Computed values

At the HSE06 level, the (110) facet of hafnium monosulfide (HfS) (space group I41md, No. 109) (17.9 Å thick film) (remark: doubtful: it includes the strain energy of another functional's geometry) shows an E_surf of 1.8 J m-2.
According to PET-MAD-S 1.6 (machine-learned potential), neutral V_Rh (site 3 of 3) in La2IrRh3Ga4 (space group P-4m2, No. 115) (pure-element reservoirs, 30-atom supercell) has an energy of formation of 1.6 eV.
According to PBEsol, Sc3Ag2RhGe3 (space group Amm2, No. 38) has a mean atomic volume of 17 A^3/atom.
According to HSEsol, the Sc3RuGa2Al3 (10-10) surface (space group P-62m, No. 189) (17.2 Å thick film) has a WF of 3.7 eV.